Calculated properties

With optB88-vdW//rev-vdW-DF2, we obtain for the reaction RhF6* + H* → RhF5* + HF* on Si-terminated MnP-type RhSi(011) (axes b < a < c) (remark: the same calculation in rev-vdW-DF2 missed its lab check; only an estimate, as no saddle converged; further bonds break past the saddle) an activation energy E_a (reference: reactants adsorbed separately) of 1.27 eV.
Calculations on NH3* + Cl* → NH2* + HCl* on the Mo/N-terminated β-Mo2N(001) surface with r2SCAN+rVV10//rev-vdW-DF2 (remark: the same calculation in rev-vdW-DF2 missed its lab check; the program warned about an electronic state; the top lies below the separated reactants or products) yield an activation energy E_a (reference: reactants adsorbed separately) of 1.78 eV.